Calculated properties

When a neutral aluminum vacancy (V_Al) (next to 3 P and 1 Sb) in Ga₄Al₂P₃Sb₃ [P3m1, No. 156] (36-atom cell, from the pure elements) is calculated with AM05 (remark: doubtful: it includes the strain energy of another functional's geometry), the formation energy is 2.6 eV.

We ran LDA on a substitutional tin impurity at the magnesium site (Sn_Mg) (12-fold site) in anticotunnite magnesium silicide (1 in 16) (remark: doubtful: it includes the strain energy of another functional's geometry) and found that its substitution energy is 0.7 eV.

When the (110) surface of Sr3Cu2In4 [C2/m] (4.3 Å film) is calculated with r²SCAN, the surface energy is 0.7 J/m2.

We ran LDA on the (112̄0) facet of ZrNb₂MoN₄ [P3m1, No. 156] (6.0 Å film) (remark: doubtful: it includes the strain energy of another functional's geometry) and found that its surface energy is 2.7 J/m2.

We ran rVV10 on a sheet of CrSeI [P21/m] (2 layers) and found that its ionization energy is 5.3 eV.

We ran r²SCAN on a neutral Na-on-Rb antisite in Rb2NaAsF6 [Fm-3m] (40-atom cell) and found that its theoretical widest gap near the Fermi level is 5.151 eV and its theoretical gap between filled and empty levels is 5.151 eV.

We ran r²SCAN on a film with its surfaces parallel to the (010) planes of CaZrO₃ (calcium zirconate) (about 10 Å thick (on the ordered crystal's own axes), with Mg for the outermost Ca) and found that its theoretical smallest direct gap is 3.378 eV.

When a substitutional silicon impurity at the titanium site (Si_Ti) in rock-salt titanium nitride (1 in 27) is calculated with HSE, the density of states within about 0.4 eV of the Fermi level is 0.306 states/eV per atom.